With HSE06 (relaxed in HSE06), we obtain for two H trapped at one O vacancy in amorphous InGaZnO<sub>4</sub> (remark: a learned potential made the glass; not checked against measurements; a larger cell would probably lower r2SCAN's barrier at some sites) a H<sub>2</sub> formation barrier standard deviation over sites (lowest single hop from two metal-bound H, defect charge 0) of 0.17 eV.
With r²SCAN, we obtain for an O vacancy in amorphous In2O3 (remark: a learned potential made the glass; not checked against measurements) a std. dev. over sites of the lowest single-hop barrier for the vacancy to move, charge +2 of 0.29 eV.
Calculations on an O vacancy that has trapped two H in amorphous In–Ga–Zn oxide of composition In:Ga:Zn = 1:1:2 with DD-PBE0 (remark: a learned potential made the glass; not checked against measurements; in r2SCAN it would probably ionise first at some sites) yield a standard deviation over sites of the lowest single-hop migration barrier for H moving between metal atoms, charge state 0 of 0.39 eV, a H<sub>2</sub> formation barrier standard deviation over sites (lowest single hop from two metal-bound H, defect charge 0) of 0.38 eV and a site-to-site spread (one standard deviation) of the lowest elementary-hop barrier from two metal-coordinated H to one metal-coordinated H plus a hydroxyl in the 0 charge state of 0.47 eV.